formula & system & theory & remark & result \\
\hline
SiClF2 adsorbed on Mo/Si-terminated tetragonal MoSi2(110) & - & rev-vdW-DF2 & this method missed its lab check & formation energy ΔE$_{f}$ with respect to gaseous HF, SiH$_{4}$, HCl and H$_{2}$ -4.70 eV \\
interstitial O$_{2}$ molecule in a-InGaZnO of composition In:Ga:Zn = 2:1:3 & at a site beside a void where it rests at charge 0 as a triplet O2 molecule, with O bonded to Zn at 2.15 Å, and O bonded to no metal, Fermi level at the conduction band minimum, against O2 gas & HSE06 (relaxed in HSE06) & a learned potential made the glass; not checked against measurements, and a related check on crystals missed; without dispersion; one site in one model & formation energy at charge 0 1.49 eV; formation energy at charge -1 0.77 eV; formation energy at charge -2 0.74 eV \\
cyclopentadienyl complex [AlCp(N(CH$_{3}$)$_{2}$)2] on the (Al,Sc)-terminated Al$_{3}$Sc(111) facet & - & optB88-vdW//rev-vdW-DF2 & the same calculation in rev-vdW-DF2 missed its lab check & formation energy E$_{f}$ with respect to Al(N(CH$_{3}$)$_{2}$)2Cp(g) -2.26 eV; formation energy relative to Al(s), CH$_{4}$(g), NH$_{3}$(g) and H$_{2}$(g) 6.66 eV \\
adsorbed SiBrCl$_{2}$ on Si-terminated tetragonal WSi$_{2}$(112) & - & optB88-vdW//rev-vdW-DF2 & the same calculation in rev-vdW-DF2 missed its lab check; some starts fell apart, so it may be short-lived & formation energy ΔE$_{f}$ with respect to gaseous HCl, SiH$_{4}$, HBr and H$_{2}$ -3.72 eV \\
O_i in a-In-Ga-Zn-O (In:Ga:Zn = 4:2:3) & at a site where it rests at charge 0 as a peroxide ion, with O bonded to In at 2.12 Å, In at 2.20 Å, In at 2.55 Å, and O bonded to Zn at 1.94 Å, In at 2.18 Å, Ga at 2.23 Å, Fermi level at the conduction band minimum, against ½O2 & DD-PBE0 & a learned potential made the glass; not checked against measurements, and a related check on crystals missed; one site in one model & formation energy at charge 0 0.86 eV \\
interstitial H near the interface of amorphous HfO2 on monolayer MoS2 & 0.3 Å into the monolayer MoS2 from interface 1, bonded to 1 O at charge +1, bonded to 1 Hf at charge -1, Fermi level at the VBM of monolayer MoS2, against H2 molecules & HISS & one site in one model; not checked against measurements & formation energy of the defect with charge q = +1 -2.77 eV \\
SiH3 adsorbed on Ru(0001) precovered with 2.5 acac per nm² & 1.59 nm² cell, acac: acetylacetonate & r2SCAN+rVV10//rev-vdW-DF2 & the same calculation in rev-vdW-DF2 missed its lab check on clean surfaces & formation energy ΔE$_{f}$ with respect to gaseous SiH$_{4}$ and H$_{2}$ -2.50 eV \\
Al(CH3O)I adsorbed on Al-terminated Al3Ta(110) & - & optB88-vdW//rev-vdW-DF2 & the same calculation in rev-vdW-DF2 missed its lab check & formation energy w.r.t. Al(s) + CH$_{4}$(g) + H$_{2}$O(g) + HI(g) + H$_{2}$(g) -2.49 eV \\
bcc Mo(310) surface vacancy & in a larger cell of 156 sites, ideal cut & GGA-PBEsol & not checked against measurements & E$_{f}$ (relative to bulk) 0.28 eV \\
CH$_{2}$NH$_{2}$ adsorbed on NiAl(110) exposing both Al and Ni atoms & - & rev-vdW-DF2 & this method missed its lab check & energy of formation from CH$_{4}$(g), NH$_{3}$(g) and H$_{2}$(g) 0.89 eV \\
CHC(O)O adsorbed on Ir(111) & - & rev-vdW-DF2 & this method missed its lab check & energy of formation from CH$_{4}$(g), H$_{2}$O(g) and H$_{2}$(g) 2.91 eV \\
surface-bound CH$_{2}$C(CH)N on silicon-terminated CoSi$_{2}$(111) & - & optB88-vdW//rev-vdW-DF2 & the same calculation in rev-vdW-DF2 missed its lab check & energy of formation from CH$_{4}$(g), NH$_{3}$(g) and H$_{2}$(g) 3.44 eV \\
N_O in a-InGaZnO$_{4}$ & mean over 4 sites with 2 In + 1 Ga + 1 Zn around the defect's anion, Fermi level at the conduction band minimum, against ½N2 and ½O2 & HSE06 & a learned potential made the glass; not checked against measurements, and a related check on crystals missed & formation energy at charge -1 3.88 eV \\
cyclo[CH2CH2CH2CHCH2CH2CHCH] adsorbed on Al-terminated θ-CuAl2(001) & - & r2SCAN+rVV10//rev-vdW-DF2 & the same calculation in rev-vdW-DF2 missed its lab check & formation energy ΔE$_{f}$ with respect to gaseous CH$_{4}$ and H$_{2}$ 7.15 eV \\
near-interfacial O_i defect in an a-HfO$_{2}$/a-InGaZn$_{4}$O$_{7}$ stack & 7.1 Å into the amorphous InGaZn4O7 from interface 1, bonded to 1 In + 1 O + 1 Zn at charge 0, bonded to 1 Ga + 1 In + 1 Zn at charge -2, Fermi level at the VBM of amorphous InGaZn4O7, against O2 molecules & HISS & one site in one model; not checked against measurements & formation energy of the defect with charge q = 0 0.69 eV \\
O_i in a-In-Ga-Zn-O (In:Ga:Zn = 2:3:1) & at a site where it rests at charge 0 as a peroxide ion, with O bonded to In at 2.13 Å, In at 2.19 Å, and O bonded to Ga at 2.00 Å, Zn at 2.01 Å, Fermi level at the conduction band minimum, against ½O2 & DD-PBE0 & a learned potential made the glass; not checked against measurements, and a related check on crystals missed; a single hole may be bound too weakly; one site in one model & formation energy at charge -1 0.52 eV \\
TiH adsorbed on N/Ti-terminated TiN(100) & - & optB88-vdW//rev-vdW-DF2 & the same calculation in rev-vdW-DF2 missed its lab check & E$_{form}$ (ref. Ti(s), H$_{2}$(g)) 1.40 eV \\
fluorine substituting for oxygen in amorphous gallium zinc oxide with Ga:Zn = 5:1 & at an O site originally bonded to Ga at 1.83 Å, Ga at 1.86 Å, Ga at 1.93 Å, Fermi level at the conduction band minimum, against ½F2 and ½O2 & r²SCAN & a learned potential made the glass; not checked against measurements; one site in one model; the ion has left its site, so it's more like an interstitial near a neutral vacancy & formation energy at charge -1 1.20 eV \\
Cl on O's site in amorphous Ga2O3 & mean over sites, Fermi level at the conduction band minimum, against ½Cl2 and ½O2 & r²SCAN & a learned potential made the glass; not checked against measurements & formation energy at charge +1 3.26 eV; formation energy at charge -1 3.65 eV \\
CH$_{3}$CH$_{2}$O adsorbed on the Rh(111) surface precovered with 6.0 × 10^14 Cl atoms/cm² & 1.01 nm² cell & r2SCAN+rVV10//rev-vdW-DF2 & the same calculation in rev-vdW-DF2 missed its lab check on clean surfaces; the slab's lower magnetic state isn't used & energy of formation from CH$_{4}$(g), H$_{2}$O(g) and H$_{2}$(g) 1.63 eV; change in E$_{ads}$ with respect to the pristine surface (positive = less strongly bound) 0.44 eV \\
V_Si near the Si$_{3}$N$_{4}$/Si(001) interface & 9.3 Å into the Si from interface 2, at a site bonded to 4 Si, Fermi level at the VBM of Si, against Si & HSE06 & one site in one model; not checked against measurements & formation energy of the defect with charge q = -2 5.78 eV \\
Pt(111) with adsorbed CCO & - & RPBE//rev-vdW-DF2 & the same calculation in rev-vdW-DF2 missed its lab check & energy of formation from CH$_{4}$(g), H$_{2}$O(g) and H$_{2}$(g) 3.68 eV \\
substitutional nitrogen impurity (N_O) in amorphous In-Ga-Zn-O of composition In:Ga:Zn = 2:1:1 & at an O site originally bonded to In at 2.02 Å, In at 2.06 Å, In at 2.12 Å, Fermi level at the conduction band minimum, against ½N2 and ½O2 & DD-PBE0 & a learned potential made the glass; not checked against measurements, and a related check on crystals missed; a single hole may be bound too weakly; one site in one model & formation energy at charge 0 4.83 eV \\
N on O's site in amorphous In2O3 & at an O site originally bonded to In at 2.02 Å, In at 2.10 Å, In at 2.16 Å, Fermi level at the conduction band minimum, against ½N2 and ½O2 & r²SCAN & a learned potential made the glass; not checked against measurements, and a related check on crystals missed; one site in one model; in a larger cell the conduction band may take its electrons & formation energy at charge -1 4.80 eV \\
CHCCHCC surface species on ScSi(010) with Sc and Si in the topmost layer (axis lengths c < a < b) & - & r2SCAN+rVV10//rev-vdW-DF2 & the same calculation in rev-vdW-DF2 missed its lab check & formation energy ΔE$_{f}$ with respect to gaseous CH$_{4}$ and H$_{2}$ 7.99 eV \\
SiF2CH3 adsorbed on Ru/Si-terminated CsCl-type RuSi(110) & - & optB88-vdW//rev-vdW-DF2 & the same calculation in rev-vdW-DF2 missed its lab check & formation energy ΔE$_{f}$ with respect to gaseous CH$_{4}$, SiH$_{4}$, HF and H$_{2}$ -3.46 eV \\
substitutional chlorine impurity (Cl_O) in amorphous In-Ga-Zn-O of composition In:Ga:Zn = 1:3:2 & at an O site originally bonded to Ga at 1.85 Å, In at 2.09 Å, In at 2.09 Å, Fermi level at the conduction band minimum, against ½Cl2 and ½O2 & HISS & a learned potential made the glass; not checked against measurements; one site in one model & formation energy at charge +1 3.10 eV; formation energy at charge -1 3.31 eV \\
near-interfacial H_i defect in an a-Al$_{2}$O$_{3}$/a-InGa$_{3}$Zn$_{2}$O$_{8}$ stack & 4.0 Å into the amorphous InGa3Zn2O8 from interface 1, bonded to 1 O at charge +1, bonded to 1 Ga + 1 Zn at charge -1, Fermi level at the VBM of amorphous InGa3Zn2O8, against H2 molecules & r²SCAN & one site in one model; includes a wider rearrangement of the stack; not checked against measurements & formation energy of the defect with charge q = -1 2.69 eV \\
Ni(111) with adsorbed SiHCH$_{3}$ & - & RPBE//rev-vdW-DF2 & the same calculation in rev-vdW-DF2 missed its lab check & energy of formation from CH$_{4}$(g), SiH$_{4}$(g) and H$_{2}$(g) -0.63 eV \\
Co(tmeda) adsorbed on Co(0001) & tmeda: tetramethylethylenediamine & r2SCAN+rVV10//rev-vdW-DF2 & the same calculation in rev-vdW-DF2 missed its lab check & formation energy relative to Co(s), CH$_{4}$(g), NH$_{3}$(g) and H$_{2}$(g) 4.80 eV \\
+2 charge state of the peroxide created when holes self-trap in amorphous 3:1:2 In-Ga-Zn oxide & on atoms within a few Å of an O site at the top of the valence band, originally bonded to Zn at 1.95 Å, Zn at 2.00 Å, In at 2.08 Å, Zn at 2.39 Å, Fermi level at the conduction band minimum, against the perfect film & r²SCAN & a learned potential made the glass; not checked against measurements, and a related check on crystals missed; one site in one model & formation energy at charge +2 1.61 eV \\
CHCCHCHCC/IrSi(011), Si-terminated, axes b < a < c & - & r2SCAN+rVV10//rev-vdW-DF2 & the same calculation in rev-vdW-DF2 missed its lab check & formation energy ΔE$_{f}$ with respect to gaseous CH$_{4}$ and H$_{2}$ 9.20 eV \\